Computed values

compound & case & functional & remark & result \\
\hline
melt-quenched amorphous InGaZnO4 (quench rate 3 K/ps) & O atom (bonded to 1 In, 2 Ga and 1 Zn; 2.89 Å from the defect) at an O vacancy holding two H (charge 0; as two H on metals; the missing O was bonded to 1 In, 1 Ga and 1 Zn; nearest metals Zn at 2.1 Å, In at 2.1 Å, Zn at 2.7 Å, Ga at 3.0 Å and Ga at 3.1 Å) & r2SCAN meta-GGA & such values missed their lab check; a learned potential made the glass; the sign means little, as η is near 1 & electric quadrupole coupling constant C_Q of the O-17 nucleus -2.90 MHz; asymmetry η_Q of the quadrupole coupling tensor 0.92 \\
amorphous In2O3 & O atom (neighbours In at 2.17 Å (which has 5 O), In at 2.22 Å (5 O), In at 2.28 Å (4 O), In at 2.32 Å (6 O); 3.64 Å from the defect) at an O vacancy (charge 0; the missing O was bonded to 3 In; nearest metals In at 1.5 Å, In at 1.8 Å, In at 3.0 Å, In at 3.6 Å and In at 3.7 Å) & r2SCAN meta-GGA & such values missed their lab check; a learned potential made the glass; the sign means little, as η is near 1 & electric quadrupole coupling constant C_Q of the O-17 nucleus -1.33 MHz; asymmetry η_Q of the quadrupole coupling tensor 0.81 \\
a-In-Ga-O (cation ratio In:Ga = 1:5) & O atom (neighbours Ga at 1.87 Å (which has 5 O), Ga at 1.88 Å (4 O), Ga at 1.96 Å (4 O); 2.87 Å from the defect) at an O vacancy (charge +2; the missing O was bonded to 2 In and 2 Ga; nearest metals Ga at 2.0 Å, In at 2.4 Å, In at 3.0 Å, Ga at 3.1 Å and In at 3.3 Å) & LAK on r2SCAN geometries & such values missed their lab check; a learned potential made the glass; includes a lasting rearrangement of the glass & electric quadrupole coupling constant C_Q of the O-17 nucleus 5.42 MHz; asymmetry η_Q of the quadrupole coupling tensor 0.65 \\
amorphous In-Ga oxide (In:Ga = 1:1) & O atom (bonded to 1 In and 2 Ga at 1.82 to 2.19 Å), defect-free, quenched sample 1 & HSE06 on r2SCAN geometries & such values missed their lab check; a learned potential made the glass & electric quadrupole coupling constant C_Q of the O-17 nucleus 6.95 MHz \\
amorphous In-Ga-Zn oxide (In:Ga:Zn = 1:2:1) & O atom (bonded to 1 In, 2 Ga and 1 Zn; 3.80 Å from the defect) at an O vacancy (charge 0; the missing O was bonded to 1 In, 1 Ga and 1 Zn; nearest metals Ga at 1.6 Å, Zn at 1.8 Å, In at 2.0 Å, Zn at 3.4 Å and Ga at 3.5 Å) & HSE06 on r2SCAN geometries & such values missed their lab check; a learned potential made the glass & electric quadrupole coupling constant C_Q of the O-17 nucleus 4.33 MHz \\
amorphous In-Ga-Zn-O (In:Ga:Zn = 4:1:1) & O atom (bonded to 2 In, 1 Ga and 1 Zn; 3.34 Å from the defect) at interstitial H (charge -1; as a hydroxyl; nearest metals Zn at 2.3 Å, In at 2.5 Å, In at 2.6 Å, In at 2.6 Å and In at 2.8 Å) & r2SCAN meta-GGA & such values missed their lab check; a learned potential made the glass; it may ionize in a larger cell; metals trap two of the electrons, and in HSE06 such forms are almost never as stable as charge +1 & electric quadrupole coupling constant C_Q of the O-17 nucleus -2.23 MHz; asymmetry η_Q of the quadrupole coupling tensor 0.39 \\
amorphous In-Ga-Zn-O (In:Ga:Zn = 2:2:1) & O atom (bonded to 2 In, 1 Ga and 1 Zn at 1.86 to 2.32 Å), defect-free, melt-quenched sample 3 & HSE06 on r2SCAN geometries & such values missed their lab check; a learned potential made the glass & electric quadrupole coupling constant C_Q of the O-17 nucleus -1.70 MHz \\
amorphous In-Ga-Zn-O (In:Ga:Zn = 2:1:1) & O atom (bonded to 2 In and 1 Ga; 2.59 Å from the defect) at an O vacancy (charge +2; the missing O was bonded to 2 In and 2 Zn; nearest metals Zn at 2.2 Å, Zn at 2.4 Å, In at 2.5 Å, In at 2.7 Å and Ga at 2.9 Å) & LAK on r2SCAN geometries & such values missed their lab check; a learned potential made the glass; includes a lasting rearrangement of the glass & electric quadrupole coupling constant C_Q of the O-17 nucleus 4.24 MHz \\
amorphous In-Ga-Zn-O (In:Ga:Zn = 3:1:1) & O atom (bonded to 3 In and 1 Ga; 3.20 Å from the defect) at interstitial H (charge -1; as a hydroxyl; nearest metals Ga at 2.3 Å, In at 2.5 Å, In at 2.5 Å, In at 2.8 Å and Ga at 2.9 Å) & r2SCAN meta-GGA & such values missed their lab check; a learned potential made the glass; it may ionize in a larger cell; metals trap two of the electrons, and in HSE06 such forms are almost never as stable as charge +1; includes a lasting rearrangement of the glass & electric quadrupole coupling constant C_Q of the O-17 nucleus -3.32 MHz; asymmetry η_Q of the quadrupole coupling tensor 0.50 \\
amorphous In-Ga-Zn-O (In:Ga:Zn = 5:1:6) & O atom (bonded to 4 In at 2.10 to 2.60 Å), defect-free, melt-quenched sample 1 & r2SCAN meta-GGA & such values missed their lab check; a learned potential made the glass & electric quadrupole coupling constant C_Q of the O-17 nucleus 3.53 MHz; asymmetry η_Q of the quadrupole coupling tensor 0.23 \\
amorphous In-Ga-Zn oxide (In:Ga:Zn = 1:3:6) & O atom (bonded to 1 Ga and 3 Zn; 3.01 Å from the defect) at an O vacancy holding one H (charge +1; as H on metal; the missing O was bonded to 1 In, 1 Ga and 1 Zn; nearest metals Ga at 2.0 Å, Zn at 2.3 Å, In at 2.7 Å, Zn at 3.3 Å and Zn at 3.5 Å) & LAK on r2SCAN geometries & such values missed their lab check; a learned potential made the glass; includes a lasting rearrangement of the glass & electric quadrupole coupling constant C_Q of the O-17 nucleus -1.56 MHz \\
a-In-Zn-O (cation ratio In:Zn = 1:5) & O atom (bonded to 4 Zn; 3.64 Å from the defect) at interstitial H (charge -1; as a hydroxyl; nearest metals Zn at 2.4 Å, Zn at 2.5 Å, Zn at 2.5 Å, Zn at 2.5 Å and Zn at 2.6 Å) & LAK on r2SCAN geometries & such values missed their lab check; a learned potential made the glass; it may ionize in a larger cell; metals trap two of the electrons, and in HSE06 such forms are almost never as stable as charge +1 & electric quadrupole coupling constant C_Q of the O-17 nucleus 1.40 MHz \\
amorphous In-Ga-Zn oxide (In:Ga:Zn = 1:3:2) & O atom (bonded to 2 Ga and 1 Zn; 3.99 Å from the defect) at an O vacancy holding one H (charge +1; as H on metal; the missing O was bonded to 3 Ga; nearest metals Ga at 1.7 Å, Ga at 1.9 Å, Ga at 2.0 Å, Zn at 3.5 Å and Zn at 3.5 Å) & HSE06 on r2SCAN geometries & such values missed their lab check; a learned potential made the glass & electric quadrupole coupling constant C_Q of the O-17 nucleus 5.72 MHz \\
amorphous In-Ga-Zn oxide (In:Ga:Zn = 3:1:2) & O atom (neighbours Zn at 2.04 Å (which has 4 O), In at 2.07 Å (6 O), In at 2.24 Å (5 O), In at 2.29 Å (5 O); 2.71 Å from the defect) at an O vacancy (charge 0; the missing O was bonded to 3 In; nearest metals In at 1.3 Å, In at 1.9 Å, In at 2.6 Å, In at 3.6 Å and Zn at 3.8 Å) & HSE06 on r2SCAN geometries & such values missed their lab check; a learned potential made the glass & electric quadrupole coupling constant C_Q of the O-17 nucleus -2.69 MHz; asymmetry η_Q of the quadrupole coupling tensor 0.54 \\
a-Ga-Zn-O (cation ratio Ga:Zn = 1:5) & O atom (bonded to 4 Zn; 3.05 Å from the defect) at an O vacancy (charge 0; the missing O was bonded to 4 Zn; nearest metals Zn at 1.6 Å, Zn at 1.7 Å, Zn at 1.7 Å, Zn at 1.9 Å and Zn at 3.7 Å) & HSE06 on r2SCAN geometries & such values missed their lab check; a learned potential made the glass & electric quadrupole coupling constant C_Q of the O-17 nucleus -1.96 MHz \\
amorphous In-Ga-Zn-O (In:Ga:Zn = 1:1:2) & O atom (bonded to 1 Ga and 3 Zn at 1.91 to 2.03 Å), defect-free, melt-quenched sample 1 & LAK on r2SCAN geometries & such values missed their lab check; a learned potential made the glass; the sign means little, as η is near 1 & electric quadrupole coupling constant C_Q of the O-17 nucleus 3.56 MHz \\
amorphous In-Ga-Zn oxide (In:Ga:Zn = 1:1:4) & O atom (bonded to 1 In and 3 Zn at 1.97 to 2.15 Å), defect-free, quenched sample 2 & r2SCAN with semicore states & such values missed their lab check; a learned potential made the glass & electric quadrupole coupling constant C_Q of the O-17 nucleus 2.22 MHz \\